crystal; system; method; remark; energy of mixing from W2Te3S and Ti2Te3S as such sheets [meV/atom]
TiW3Te6S2; sheet; revPBE; doubtful: it includes the strain energy of another functional's geometry; 21.72